Calculated properties

formula  system  method  remark  result
a-Ga-Zn-O (cation ratio Ga:Zn = 5:1)  Ga atom (neighbours O at 1.82, 1.82, 1.82 and 1.95 Å; nearest metal Ga at 3.00 Å; 2.41 Å from the defect) at interstitial H (charge +1; as a hydroxyl; nearest metals Ga at 2.4 Å, Ga at 2.4 Å, Ga at 2.4 Å, Ga at 2.5 Å and Ga at 2.9 Å)  r2SCAN  such values missed their lab check; a learned potential made the glass  quadrupole coupling C_Q of ⁷¹Ga 28.0 MHz; field-gradient asymmetry η 0.61
a-In-Ga-O (cation ratio In:Ga = 1:5)  Ga atom (bonded to 4 O at 1.81 to 1.86 Å) (the higher in coupling of 2 such), sample 8, generated by quenching, no defect introduced  LAK on r²SCAN geometries  such values missed their lab check; a learned potential made the glass  quadrupole coupling C_Q of ⁷¹Ga 22.3 MHz
a-In–Ga–Zn–O with cation ratio In:Ga:Zn = 1:4:1  Ga atom (bonded to 4 O at 1.80 to 1.88 Å), sample 3, generated by quenching, no defect introduced  LAK on r²SCAN geometries  such values missed their lab check; a learned potential made the glass  quadrupole coupling C_Q of ⁷¹Ga -12.8 MHz
a-Ga-Zn-O (cation ratio Ga:Zn = 2:1)  Ga atom (bonded to 3 O and 1 H; to 4 O without the defect; 1.69 Å from the defect) at interstitial H (charge -1; as H on metal; nearest metals Zn at 1.7 Å, Ga at 1.7 Å, Ga at 3.2 Å, Ga at 3.3 Å and Ga at 3.4 Å)  r2SCAN  such values missed their lab check; a learned potential made the glass; usually not the lowest form at this charge; includes a lasting rearrangement of the glass  quadrupole coupling C_Q of ⁷¹Ga 24.6 MHz; field-gradient asymmetry η 0.55
a-In-Ga-O (cation ratio In:Ga = 1:1)  Ga atom (bonded to 4 O at 1.80 to 1.91 Å), sample 8, generated by quenching, no defect introduced  r²SCAN with semicore states  such values missed their lab check; a learned potential made the glass; the sign means little, as η is near 1  quadrupole coupling C_Q of ⁷¹Ga -18.0 MHz
Ga₂O₃ in the amorphous state  Ga atom (bonded to 4 O; 3.95 Å from the defect) at interstitial H (charge -1; as H on metal; nearest metals Ga at 1.7 Å, Ga at 1.8 Å, Ga at 2.6 Å, Ga at 2.9 Å and Ga at 3.2 Å)  r2SCAN  such values missed their lab check; a learned potential made the glass; usually not the lowest form at this charge; the sign means little, as η is near 1  quadrupole coupling C_Q of ⁷¹Ga 20.2 MHz; field-gradient asymmetry η 0.93
amorphous In-Ga oxide (In:Ga = 1:2)  Ga atom (bonded to 5 O at 1.86 to 2.14 Å), defect-free, quenched sample 5  r²SCAN with semicore states  such values missed their lab check; a learned potential made the glass; the sign means little, as η is near 1  quadrupole coupling C_Q of ⁷¹Ga 21.7 MHz